TiTa4Fe6Sb5 in I-4 was studied in r2SCAN, where its formation enthalpy equals -0.13 eV/atom.
ZnInGa3ON4 in R3m was studied in r2SCAN+rVV10, where its formation enthalpy equals -0.73 eV/atom.
Within r2SCAN, LuHfN2 in P4/mmm is found to have a formation enthalpy of -1.99 eV/atom.
Within r2SCAN, Ge2Si in Cmcm is found to have a formation enthalpy of 0.12 eV/atom.
Within r2SCAN+U, Cu13Mg6Co3RhSb3O26 in R3 is found to have a formation enthalpy of -1.50 eV/atom.
CaAu2O4 in I41/a was studied in B3LYP, where its formation enthalpy equals -1.14 eV/atom.
Pd3Pt5Se8 in P2/m was studied in HSE06, where its formation enthalpy equals -0.49 eV/atom.
Within r2SCAN+rVV10, HgBe3F6 in Cm (no spin) is found to have a formation enthalpy of -3.11 eV/atom.